DFT results

PBEsol predicts that a film, in (100) orientation, of KAgF5 (roughly 13 angstroms thick, using the ordered phase's crystallographic axes) has a work function of 8.63 eV.
HSE06 gives a film, in (110) orientation, of MnNi2Al3 (roughly 8 Å in thickness, outermost Al sites occupied by Ga) a work function of 4.76 eV.
BLYP gives the (001) surface plane of orthorhombic Hf2NiC [Cmcm, #63] (6.7 Å thick layer) a work function of 2.78 eV.
LDA predicts that the (110) surface plane of monoclinic Nb2Ti3C5 [C2/m, #12] (8.7 Å thick layer) has a work function of 3.60 eV.